Calculations on LiPbP3O9 [P-1] with r²SCANh yield a high-frequency dielectric constant of 2.82, a frequency of the lowest Γ-point optical mode of 49 cm-1 and a highest zone-centre vibrational frequency including the LO shift of 1349 cm-1.